Crystal; Space group; System; Theory; Average volume per atom [Å3/atom]
orthorhombic Y4Ag3AuTe2; No. 44; -; HSE06 hybrid DFT; 26.7
tetragonal KLiS; No. 129; -; LAK; 21.5
tetragonal AgAuAl2S4; No. 82; -; DFT (PBEsol); 20.5
tetragonal Pd2InCu3; No. 123; -; HSE06 hybrid DFT; 14.6
tetragonal FePt2Rh; No. 119; at 4 GPa; rev-vdW-DF2; 14.0
Ta2NbWCu2; Cmmm; -; DFT (PBEsol); 15.4
trigonal Al3NP2; No. 156; at 5 GPa; optB88-vdW; 16.7
tetragonal YHfAl; No. 129; -; HSE06 hybrid DFT; 24.8
tetragonal MgScSn2; No. 123; -; r2SCAN meta-GGA; 22.7
PbHg2Zn2Se5; I-4m2; -; vdW-DF-cx; 28.1
BaSrMgWO6; F-43m; at 2.5 GPa; DFT (PBEsol); 12.5
orthorhombic Y3GaO6; No. 36; at 8 GPa; r2SCAN meta-GGA; 12.6